* hydroxylated monoclinic HfO₂(-111) surface (2.3 terminal OH/nm², 2.3 bridging OH/nm²), surface Hf atom (bonded to 6 O, and to O of the adsorbate; 1.9 Å below the adsorbate-free surface's top heavy atom) beside the adsorbed product of the step O-Hf(C5H5)(NMe2)2* + O3 → O-Hf(C5H5)(NMe2)(NMeCH2-OOOH)* (earlier: HfCp(NMe2)3 binds at O-H and loses NMe2 as HNMe2), adsorbate coverage of 0.76 per nm²: HSE06 ΔSCF on r2SCAN+rVV10 geometries (remark: its lab check passed, but had no case like this; the product may have lower forms; less sure for a transition metal in a compound) core-level Hf 4f7/2 binding-energy shift (relative to the substrate's own line) 0.10 eV